Calculated properties

PBEsol gives Cr3S4 (R-3) (pressure: 4 GPa) a calculated VBM–CBM gap of 0.00 eV.

HSE06 predicts that SnCdSTe (Cm) has a calculated VBM–CBM gap of 0.00 eV.